Task: estimate the PBEsol result for Hf2Pt2ZnHg (C2/m) (+0.8% biaxial strain in the (001) plane).
Answer: electronic density of states near the Fermi level (within about 0.2 eV) 0.390 states/eV per atom, total energy per atom referenced to zero strain 1.792 meV per atom and ⟨σ∥⟩ (tension positive) 2.029 GPa

Task: estimate the r2SCAN+SOC result for Ga3PAsSb (P3m1, #156).
Answer: electronic density of states near the Fermi level (within about 0.2 eV) 0.013 states/eV per atom

Task: estimate the MS0 result for ordered Sn0.5Ge0.5P (I-42d, #122).
Answer: electronic density of states near the Fermi level (within about 0.2 eV) 0.179 states/eV per atom

Q: What does PBEsol give for V2B3 (Cmcm, #63) (+2% (001) biaxial strain)?
A: The electronic density of states near the Fermi level (within about 0.2 eV) is 0.405 states/eV per atom, the total energy per atom referenced to zero strain is 13.48 meV per atom and the ⟨σ∥⟩ (tension positive) is 12.71 GPa.